Simulation summary

- SrCa₂Br₆ (space group C2/m, #12): r2SCAN+rVV10 hole mass (at 20° from [10−1]) 0.64 m_e, hole mass (along b) 2.1 m_e, hole mass (at 21° from [101]) 2.4 m_e
- Pd₂Ag₂Zn (space group I4/mmm, #139): r²SCAN interband ε2 (0.5 eV) 32, interband ε2 (0.75 eV) 25, interband ε2 (1 eV) 16, interband ε2 (1.25 eV) 12, interband ε2 (1.5 eV) 12, interband ε2 (2 eV) 13